DFT results

- TiC3O8 (Cmmm): PBEsol (remark: without LO-TO splitting) highest optical phonon frequency at Γ 1076 cm-1
- Pd3Cu3Sb2 (Pmm2): LDA volume 14.7 Å³ per atom
- Sb4S4BrI3 (Pm), +1% axial strain along [001] at fixed cross-section: PBE+D3(BJ) hole conductivity effective mass (directional harmonic mean) 1.110 m_e, elastic strain energy 0.239 meV/atom, σ (uniaxial, tension positive) 0.300 GPa
- MgMn6Ga6 (P6/mmm): MACE-MPA-0 (machine-learned potential) volume 14.8 Å³ per atom
- Sc2AlN3 (Immm): optB88-vdW m_e* 0.33 m_e
- Fe3Pd4Ni2Si3 (P-3m1): PBE volume 13.1 Å³ per atom
- ordered Sn0.5Ge0.5O2 (Cmmm), biaxial ε_∥ = -1%, (001) plane: LDA volume 10.2 Å³ per atom
- ordered Ga0.5Al0.5As (R3m), biaxial ε_∥ = -1.6%, (0001) plane: GFN1-xTB (tight binding) elastic strain energy 4.850 meV/atom, average of the two in-plane principal stresses (tension taken as positive) -2.163 GPa
- Rb3Bi (Fm-3m), at 2 GPa: PBE m_e* 0.08 m_e
- In2GaAs2Sb (P3m1), applied [1-100]–[0001] shear of +1.8%: r2SCAN electronic density of states near the Fermi level (within about 0.2 eV) 0.042 states/eV per atom
- BiRuO3 (R3c): MACE-MPA-0 (machine-learned potential) isotropic shear modulus μ (Hill approximation) 36.32 GPa, VRH Young's modulus 99.23 GPa, C11 211.3 GPa, C12 155.0 GPa, C13 92.59 GPa, C33 116.0 GPa
- dicopper oxide (Cu2O) (Pn-3m), biaxial ε_∥ = +4.5%, (001) plane: r2SCAN elastic strain energy 6.717 meV/atom, average of the two in-plane principal stresses (tension taken as positive) 1.889 GPa
- Cs2SnBr3I3 (Fmm2): HSE06@PBE calculated band-gap energy 1.33 eV; vs expt.: Cs2SnBr3I3 (cubic, Fm-3m): band gap 1.43 eV
- V3MoO6 (R3), +2.4% uniaxial deformation along [0001]: PET-OMat-S (machine-learned potential) (remark: doubtful: it relaxed to a cell whose proportions differ from the given one's by over 8%) volume 11.3 Å³ per atom
- Co2HfSi2 (I4/mmm), biaxial ε_∥ = -3%, (001) plane: PBE volume 12.9 Å³ per atom
- molybdenum(IV) selenide (MoSe2), atomically thin sheet, biaxially strained in plane by -0.5%: Stillinger-Weber (force field) min. optical phonon freq. at Γ (imag. as negative) 166.7 cm-1